Calculated properties

compound, space group, theory, G_VRH [GPa], Young's modulus E in the Hill approximation [GPa], Poisson's ratio (Voigt–Reuss–Hill average), polycrystalline longitudinal elastic wave velocity vl [km/s], shear sound speed (polycrystalline) [km/s], θD from elastic constants [K]
NbCu, "Cmcm, no. 63", MACE-MPA-0 (machine-learned potential), 36.88, 102.6, 0.391, 4.921, 2.080, 282.4